clean Si(100)-p(2×2) surface with asymmetric dimers, surface Si atom (bonded to 3 Si, and to N of the adsorbate; 0.5 Å below the adsorbate-free surface's top heavy atom) beside intact adsorbed MeNH2, θ = 0.85 nm⁻²
functional: PBEsol ΔSCF on r2SCAN+rVV10 geometries
BE(Si 2p3/2) relative to E_vac of the surface prior to adsorption (single-line experimental calibration): 105.02 eV
Si 2p3/2 relative binding energy (substrate line set to zero): 0.68 eV

Ir(acac)3 adsorbed on Al/Ir-terminated IrAl(110), acac: acetylacetonate
functional: rev-vdW-DF2
remark: this method missed its lab check
surface binding energy of the adsorbate, E_b (negative if bound): -1.27 eV
formation energy ΔE_f with respect to solid iridium and gaseous CH4, H2O and H2: 16.01 eV

t-phase HfO2 (space group P42/nmc) with 25 cation% Ce, cell and ions relaxed to zero stress, single Hf24Ce8O64 SQS cell
functional: r2SCAN
remark: not checked against measurements; the tetragonal cell is distorted, and is tetragonal only on average
calculated E_gap (counting any defect levels): 2.22 eV

amorphous InGaZnO4 generated with a cooling rate of 270 K/ps, O atom (bonded to 1 In, 1 Ga and 1 Zn; 3.85 Å from the defect) at interstitial H (charge +1; as a hydroxyl; nearest metals Ga at 2.3 Å, In at 2.5 Å, Ga at 2.5 Å, Zn at 2.6 Å and Ga at 2.7 Å)
functional: LAK on r2SCAN geometries
remark: such values missed their lab check; a learned potential made the glass
¹⁷O C_Q: 5.80 MHz

B31 nickel monosilicide, P_{Ni}
functional: PBEsol
remark: it may have changed its form; not checked against measurements
strain-induced change in formation energy, (001) biaxial strain of +2%: -119 meV

amorphous In-Ga oxide (In:Ga = 3:1), O atom (bonded to 4 In; 3.44 Å from the defect) at an O vacancy holding one H (charge +1; as H on metal; the missing O was bonded to 3 In; nearest metals In at 2.0 Å, In at 2.1 Å, In at 2.2 Å, In at 3.7 Å and In at 3.7 Å)
functional: r2SCAN
remark: not checked against measurements; a learned potential made the glass; without the cell's charged background, about 0.2 eV higher per unit of positive charge; with the core hole its sign may differ
initial-state O 1s binding energy relative to the average for oxygen in the defect-free film: 0.28 eV
initial-state oxygen 1s core-electron binding energy minus that of the same atom without the defect: 0.13 eV

monoclinic hafnium dioxide, V_{O}–In_{Hf} pair, charge 0, spin 1/2, on the O site with 3 Hf at a mean 2.08 Å, about C1 symmetry, nucleus: O with 2 Hf at 2.01 to 2.09 Å and 1 In at 2.12 Å, 2.12 Å from the atom with the most spin
functional: r2SCAN on HSE06 geometries
remark: this charge is never the stable one
quadrupolar coupling constant χ of oxygen-17: -2.51 MHz
N↑ − N↓ in the atom's Voronoi cell: 0.053 electrons

cubic diamond (carbon), Na_{C}, neutral charge state, spin magnetic moment 3 μ_B
functional: HSE06 (partly with r2SCAN force constants) + T-matrix
remark: not checked against measurements; leaves out scattering by the defect's spin or reorientation; from a small supercell, whose images affect the defect strongly; rough, as an atom is too loosely held to be harmonic
phonon frequency at the scattering resonance: 2.4 THz